{"formula": "Cl/Ge(001)-(2×1), Cl-covered everywhere but the reaction site", "case": "reaction SiH3Cl(g) → SiH3* + Cl* (dissociative adsorption) at the two atoms of one dimer (bare Ge and bare Ge), surface supercell of 2.56 nm²", "xc": "r²SCAN+rVV10", "transition-state interatomic distance of the Si–Ge bond made in the reaction [Å]": 2.82, "transition-state interatomic distance of the Cl–Ge bond made in the reaction [Å]": 2.32, "d(Si–Cl) at the TS (bond cleaved) [Å]": 2.42, "lower bound on the magnitude of the imaginary frequency at the transition state [1/cm]": 242}